Computed values

Task: estimate the scalar-relativistic r2SCAN result for a single gas-phase pair of neutral B and F atoms (lowest electronic state found, spin-unrestricted).
Answer: total spin squared ⟨S²⟩ at an interatomic distance of 0.6 Å 0.00, total spin squared ⟨S²⟩ at an interatomic distance of 0.7 Å 0.00, total spin squared ⟨S²⟩ at an interatomic distance of 0.8 Å 0.00, total spin squared ⟨S²⟩ at an interatomic distance of 0.9 Å 0.00, total spin squared ⟨S²⟩ at an interatomic distance of 1 Å 0.00 and total spin squared ⟨S²⟩ at an interatomic distance of 1.1 Å 0.00

Task: estimate the scalar-relativistic r2SCAN result for a single gas-phase pair of neutral Be and Os atoms (lowest electronic state found, spin-unrestricted).
Answer: total spin squared ⟨S²⟩ at an interatomic distance of 1.6 Å 2.44 and total spin squared ⟨S²⟩ at an interatomic distance of 1.8 Å 2.72

Q: What does scalar-relativistic r2SCAN give for an isolated pair of neutral Li and Hg atoms (lowest electronic state found, spin-unrestricted)?
A: The total spin squared ⟨S²⟩ at an interatomic distance of 0.9 Å is 0.75, the total spin squared ⟨S²⟩ at an interatomic distance of 1 Å is 0.76, the total spin squared ⟨S²⟩ at an interatomic distance of 1.1 Å is 0.76, the total spin squared ⟨S²⟩ at an interatomic distance of 1.2 Å is 0.76, the total spin squared ⟨S²⟩ at an interatomic distance of 1.3 Å is 0.76 and the total spin squared ⟨S²⟩ at an interatomic distance of 1.4 Å is 0.76.

Q: What does scalar-relativistic r2SCAN give for a single gas-phase pair of neutral Mg and Cs atoms (lowest electronic state found, spin-unrestricted)?
A: The total spin squared ⟨S²⟩ at an interatomic distance of 0.5 Å is 3.88, the total spin squared ⟨S²⟩ at an interatomic distance of 0.6 Å is 0.75, the total spin squared ⟨S²⟩ at an interatomic distance of 0.7 Å is 0.89, the total spin squared ⟨S²⟩ at an interatomic distance of 0.8 Å is 1.17, the total spin squared ⟨S²⟩ at an interatomic distance of 0.9 Å is 3.76 and the total spin squared ⟨S²⟩ at an interatomic distance of 1 Å is 0.78.

Q: What does scalar-relativistic r2SCAN give for an isolated pair of neutral Al and Bi atoms (lowest electronic state found, spin-unrestricted)?
A: The total spin squared ⟨S²⟩ at an interatomic distance of 2 Å is 0.00, the total spin squared ⟨S²⟩ at an interatomic distance of 2.2 Å is 2.01 and the total spin squared ⟨S²⟩ at an interatomic distance of 2.4 Å is 2.02.

Task: estimate the scalar-relativistic r2SCAN result for a single gas-phase pair of neutral Ar and Ag atoms (lowest electronic state found, spin-unrestricted).
Answer: total spin squared ⟨S²⟩ at an interatomic distance of 1.2 Å 0.75, total spin squared ⟨S²⟩ at an interatomic distance of 1.3 Å 0.75, total spin squared ⟨S²⟩ at an interatomic distance of 1.4 Å 0.75, total spin squared ⟨S²⟩ at an interatomic distance of 1.5 Å 0.75, total spin squared ⟨S²⟩ at an interatomic distance of 1.6 Å 0.75 and total spin squared ⟨S²⟩ at an interatomic distance of 1.8 Å 0.75

Task: estimate the scalar-relativistic r2SCAN result for a single gas-phase pair of neutral Li and N atoms (lowest electronic state found, spin-unrestricted).
Answer: total spin squared ⟨S²⟩ at an interatomic distance of 0.6 Å 0.00, total spin squared ⟨S²⟩ at an interatomic distance of 0.7 Å 0.00, total spin squared ⟨S²⟩ at an interatomic distance of 0.8 Å 0.00, total spin squared ⟨S²⟩ at an interatomic distance of 0.9 Å 0.00, total spin squared ⟨S²⟩ at an interatomic distance of 1 Å 0.00 and total spin squared ⟨S²⟩ at an interatomic distance of 1.1 Å 2.01

Task: estimate the scalar-relativistic r2SCAN result for an isolated pair of neutral Ar and Ru atoms (lowest electronic state found, spin-unrestricted).
Answer: total spin squared ⟨S²⟩ at an interatomic distance of 0.6 Å 0.00, total spin squared ⟨S²⟩ at an interatomic distance of 0.7 Å 0.00, total spin squared ⟨S²⟩ at an interatomic distance of 0.8 Å 0.00, total spin squared ⟨S²⟩ at an interatomic distance of 0.9 Å 0.00, total spin squared ⟨S²⟩ at an interatomic distance of 1 Å 2.01 and total spin squared ⟨S²⟩ at an interatomic distance of 1.1 Å 2.01

Q: What does scalar-relativistic r2SCAN give for a single gas-phase pair of neutral Ga and Ge atoms (lowest electronic state found, spin-unrestricted)?
A: The total spin squared ⟨S²⟩ at an interatomic distance of 2 Å is 3.75 and the total spin squared ⟨S²⟩ at an interatomic distance of 2.2 Å is 3.75.

Q: What does scalar-relativistic r2SCAN give for a single gas-phase pair of neutral Rh and Ir atoms (lowest electronic state found, spin-unrestricted)?
A: The total spin squared ⟨S²⟩ at an interatomic distance of 0.9 Å is 2.09, the total spin squared ⟨S²⟩ at an interatomic distance of 1 Å is 2.10, the total spin squared ⟨S²⟩ at an interatomic distance of 1.1 Å is 2.01, the total spin squared ⟨S²⟩ at an interatomic distance of 1.2 Å is 2.00, the total spin squared ⟨S²⟩ at an interatomic distance of 1.3 Å is 0.00 and the total spin squared ⟨S²⟩ at an interatomic distance of 1.4 Å is 0.00.

Q: What does scalar-relativistic r2SCAN give for a single gas-phase pair of neutral O and Cr atoms (lowest electronic state found, spin-unrestricted)?
A: The total spin squared ⟨S²⟩ at an interatomic distance of 0.4 Å is 0.00, the total spin squared ⟨S²⟩ at an interatomic distance of 0.45 Å is 0.00, the total spin squared ⟨S²⟩ at an interatomic distance of 0.5 Å is 2.00, the total spin squared ⟨S²⟩ at an interatomic distance of 0.6 Å is 2.00, the total spin squared ⟨S²⟩ at an interatomic distance of 0.7 Å is 2.00 and the total spin squared ⟨S²⟩ at an interatomic distance of 0.8 Å is 2.00.

Q: What does scalar-relativistic r2SCAN give for an isolated pair of neutral Ne and Te atoms (lowest electronic state found, spin-unrestricted)?
A: The total spin squared ⟨S²⟩ at an interatomic distance of 0.2 Å is 2.00, the total spin squared ⟨S²⟩ at an interatomic distance of 0.25 Å is 2.00, the total spin squared ⟨S²⟩ at an interatomic distance of 0.3 Å is 2.00, the total spin squared ⟨S²⟩ at an interatomic distance of 0.35 Å is 0.00, the total spin squared ⟨S²⟩ at an interatomic distance of 0.4 Å is 0.00 and the total spin squared ⟨S²⟩ at an interatomic distance of 0.45 Å is 0.00.

Q: What does scalar-relativistic r2SCAN give for a single gas-phase pair of neutral O and Ar atoms (lowest electronic state found, spin-unrestricted)?
A: The total spin squared ⟨S²⟩ at an interatomic distance of 1.4 Å is 0.00, the total spin squared ⟨S²⟩ at an interatomic distance of 1.5 Å is 0.00, the total spin squared ⟨S²⟩ at an interatomic distance of 1.6 Å is 0.00, the total spin squared ⟨S²⟩ at an interatomic distance of 1.8 Å is 0.00, the total spin squared ⟨S²⟩ at an interatomic distance of 2 Å is 2.01 and the total spin squared ⟨S²⟩ at an interatomic distance of 2.2 Å is 2.01.

Task: estimate the scalar-relativistic r2SCAN result for an isolated pair of neutral Mo and Cd atoms (lowest electronic state found, spin-unrestricted).
Answer: total spin squared ⟨S²⟩ at an interatomic distance of 0.35 Å 6.02, total spin squared ⟨S²⟩ at an interatomic distance of 0.4 Å 2.06, total spin squared ⟨S²⟩ at an interatomic distance of 0.45 Å 6.04, total spin squared ⟨S²⟩ at an interatomic distance of 0.5 Å 12.03, total spin squared ⟨S²⟩ at an interatomic distance of 0.6 Å 2.04 and total spin squared ⟨S²⟩ at an interatomic distance of 0.7 Å 2.03

Q: What does scalar-relativistic r2SCAN give for a single gas-phase pair of neutral Cl and Ag atoms (lowest electronic state found, spin-unrestricted)?
A: The total spin squared ⟨S²⟩ at an interatomic distance of 2 Å is 0.00.

Task: estimate the scalar-relativistic r2SCAN result for a single gas-phase pair of neutral Mn and Mo atoms (lowest electronic state found, spin-unrestricted).
Answer: total spin squared ⟨S²⟩ at an interatomic distance of 1.2 Å 0.98, total spin squared ⟨S²⟩ at an interatomic distance of 1.3 Å 1.03, total spin squared ⟨S²⟩ at an interatomic distance of 1.4 Å 0.97, total spin squared ⟨S²⟩ at an interatomic distance of 1.5 Å 0.90, total spin squared ⟨S²⟩ at an interatomic distance of 1.6 Å 1.10 and total spin squared ⟨S²⟩ at an interatomic distance of 1.8 Å 2.02

Q: What does scalar-relativistic r2SCAN give for a single gas-phase pair of neutral Cu and Rb atoms (lowest electronic state found, spin-unrestricted)?
A: The total spin squared ⟨S²⟩ at an interatomic distance of 0.6 Å is 2.06, the total spin squared ⟨S²⟩ at an interatomic distance of 0.7 Å is 0.00, the total spin squared ⟨S²⟩ at an interatomic distance of 0.8 Å is 0.00, the total spin squared ⟨S²⟩ at an interatomic distance of 0.9 Å is 0.00, the total spin squared ⟨S²⟩ at an interatomic distance of 1 Å is 0.00 and the total spin squared ⟨S²⟩ at an interatomic distance of 1.1 Å is 0.00.

Task: estimate the scalar-relativistic r2SCAN result for an isolated pair of neutral Zn and Ga atoms (lowest electronic state found, spin-unrestricted).
Answer: total spin squared ⟨S²⟩ at an interatomic distance of 2 Å 0.76, total spin squared ⟨S²⟩ at an interatomic distance of 2.2 Å 0.76 and total spin squared ⟨S²⟩ at an interatomic distance of 2.4 Å 0.76

Q: What does scalar-relativistic r2SCAN give for a single gas-phase pair of neutral Na and Sn atoms (lowest electronic state found, spin-unrestricted)?
A: The total spin squared ⟨S²⟩ at an interatomic distance of 0.6 Å is 0.76, the total spin squared ⟨S²⟩ at an interatomic distance of 0.7 Å is 0.76, the total spin squared ⟨S²⟩ at an interatomic distance of 0.8 Å is 0.75, the total spin squared ⟨S²⟩ at an interatomic distance of 0.9 Å is 0.76, the total spin squared ⟨S²⟩ at an interatomic distance of 1 Å is 0.76 and the total spin squared ⟨S²⟩ at an interatomic distance of 1.1 Å is 3.75.

Q: What does scalar-relativistic r2SCAN give for a single gas-phase pair of neutral C and Ag atoms (lowest electronic state found, spin-unrestricted)?
A: The total spin squared ⟨S²⟩ at an interatomic distance of 0.15 Å is 0.76, the total spin squared ⟨S²⟩ at an interatomic distance of 0.2 Å is 3.75, the total spin squared ⟨S²⟩ at an interatomic distance of 0.25 Å is 3.75, the total spin squared ⟨S²⟩ at an interatomic distance of 0.3 Å is 3.75, the total spin squared ⟨S²⟩ at an interatomic distance of 0.35 Å is 3.75 and the total spin squared ⟨S²⟩ at an interatomic distance of 0.4 Å is 3.76.

Task: estimate the scalar-relativistic r2SCAN result for an isolated pair of neutral Cd and La atoms (lowest electronic state found, spin-unrestricted).
Answer: total spin squared ⟨S²⟩ at an interatomic distance of 0.35 Å 3.76, total spin squared ⟨S²⟩ at an interatomic distance of 0.4 Å 0.76, total spin squared ⟨S²⟩ at an interatomic distance of 0.45 Å 0.76, total spin squared ⟨S²⟩ at an interatomic distance of 0.5 Å 0.76, total spin squared ⟨S²⟩ at an interatomic distance of 0.6 Å 1.82 and total spin squared ⟨S²⟩ at an interatomic distance of 0.7 Å 0.76

Task: estimate the scalar-relativistic r2SCAN result for a single gas-phase pair of neutral Ar and Bi atoms (lowest electronic state found, spin-unrestricted).
Answer: total spin squared ⟨S²⟩ at an interatomic distance of 3.5 Å 3.75 and total spin squared ⟨S²⟩ at an interatomic distance of 3.75 Å 3.75

Task: estimate the scalar-relativistic r2SCAN result for an isolated pair of neutral P and As atoms (lowest electronic state found, spin-unrestricted).
Answer: total spin squared ⟨S²⟩ at an interatomic distance of 0.2 Å 2.00, total spin squared ⟨S²⟩ at an interatomic distance of 0.25 Å 6.01, total spin squared ⟨S²⟩ at an interatomic distance of 0.3 Å 2.01, total spin squared ⟨S²⟩ at an interatomic distance of 0.35 Å 2.01, total spin squared ⟨S²⟩ at an interatomic distance of 0.4 Å 2.01 and total spin squared ⟨S²⟩ at an interatomic distance of 0.45 Å 2.01

Q: What does scalar-relativistic r2SCAN give for a single gas-phase pair of neutral C and Cr atoms (lowest electronic state found, spin-unrestricted)?
A: The total spin squared ⟨S²⟩ at an interatomic distance of 0.8 Å is 6.00, the total spin squared ⟨S²⟩ at an interatomic distance of 0.9 Å is 2.25, the total spin squared ⟨S²⟩ at an interatomic distance of 1 Å is 2.11, the total spin squared ⟨S²⟩ at an interatomic distance of 1.1 Å is 2.09, the total spin squared ⟨S²⟩ at an interatomic distance of 1.2 Å is 2.06 and the total spin squared ⟨S²⟩ at an interatomic distance of 1.3 Å is 2.19.